Task: estimate the r2SCAN+D3(BJ) result for φ-In2Ag [I4/mcm, no. 140].
Answer: average DOS within approximately ±0.4 eV of the Fermi level 0.356 states/eV per atom